Calculated properties

HSE06 run on BaSrScTiO6 [F-43m] (remark: doubtful: the cell and its end members may not have kept one structure) finished: energy of mixing ΔE_mix (reference states: Ba2ScTiO6 and Sr2ScTiO6, both in space group Fm-3m) = 11.73 meV per atom